Simulation summary

Calculations on Pt₂In₃ (space group P3̄m1, no. 164) (DFT-r2SCAN optimised crystal structure) with LAK yield a Fermi velocity averaged over the Fermi surface of 11.5 ×10⁵ m/s.
With HSE06 hybrid DFT, we obtain for TaPd2 (space group Immm) (r2SCAN structure, axes a < b < c) a Fermi velocity averaged over the Fermi surface of 7.03 ×10⁵ m/s.
Calculations on Ti₂Rh₆B (space group Fm3̄m, no. 225) (DFT-r2SCAN optimised crystal structure) with LAK yield a Fermi velocity averaged over the Fermi surface of 4.66 ×10⁵ m/s.
With HSE06 hybrid DFT, we obtain for LaCu₂Sn₂ (space group P4/nmm, no. 129) (DFT-r2SCAN optimised crystal structure) a Fermi velocity averaged over the Fermi surface of 8.45 ×10⁵ m/s.
With LAK, we obtain for PbTaS2 (space group P63/mmc) (r2SCAN structure) a Fermi velocity averaged over the Fermi surface of 9.40 ×10⁵ m/s.
Calculations on Nb₃Au₂ (space group I4/mmm, no. 139) (DFT-r2SCAN optimised crystal structure) with r²SCAN+SOC yield a Fermi velocity averaged over the Fermi surface of 4.33 ×10⁵ m/s.
With r²SCAN+SOC, we obtain for Os₂Al₃ (space group I4/mmm, no. 139) (DFT-r2SCAN optimised crystal structure) a Fermi velocity averaged over the Fermi surface of 5.01 ×10⁵ m/s.
With HSE06 hybrid DFT, we obtain for Li2AuSn2 (space group I41/amd) (r2SCAN structure) a Fermi velocity averaged over the Fermi surface of 9.35 ×10⁵ m/s.
Calculations on Rb₃Cu₈Se₆ (space group C2/m, no. 12) (relaxed using the r2SCAN functional, b the shortest axis and a the longest) with HSE06 hybrid DFT yield a Fermi velocity averaged over the Fermi surface of 3.33 ×10⁵ m/s.
With DFT (PBEsol), we obtain for hexagonal palladium monotelluride (DFT-r2SCAN optimised crystal structure) a Fermi velocity averaged over the Fermi surface of 7.24 ×10⁵ m/s.
With HSE06 hybrid DFT, we obtain for CaRh3B2 (space group P6/mmm) (r2SCAN structure) a Fermi velocity averaged over the Fermi surface of 7.95 ×10⁵ m/s.
With DFT (PBEsol), we obtain for Cu3Au-type ZrPt₃ (DFT-r2SCAN optimised crystal structure) a Fermi velocity averaged over the Fermi surface of 6.61 ×10⁵ m/s.